Simulation summary

crystal & system & theory & remark & Bader charge on Al in the ground state [e] & Bader charge on Al in the core-hole state, including the charge of the hole [e] \\
\hline
bare α-Al2O3(0001) & surface Al atom (bonded to 5 O; 0.7 Å below the adsorbate-free surface's top heavy atom) beside reacted AlMe3 (split into CH3Al (on O) and 2 × CH3 (on Al)), coverage 0.73 per nm² & r²SCAN on r²SCAN+rVV10 geometries & other products may be lower & 2.48 & 2.92 \\